| Formula | Space group | System | Theory | Result |
|---|---|---|---|---|
| TaPdCu4 | No. 216 | Ag_Pd defect, 1 out of 4 | TM | N(E) within ~0.4 eV of EF 0.446 states/eV per atom |
| B2 RhAl | - | Ti_Rh defect, 1 out of 16 | PBEsol | N(E) within ~0.4 eV of EF 0.372 states/eV per atom; spin polarisation near the Fermi level 18.36 %; net spin magnetic moment per cell 2.304 μ_B; largest atomic spin magnetic moment 1.144 μ_B |
| Mn2Ir2Co2GaSi | No. 115 | - | r2SCAN+rVV10 | N(E) within ~0.4 eV of EF 0.375 states/eV per atom; spin polarisation near the Fermi level 59.89 %; largest atomic spin magnetic moment 3.498 μ_B |
| SrYZn2Ga2 | No. 164 | - | WC | N(E) within ~0.4 eV of EF 0.397 states/eV per atom |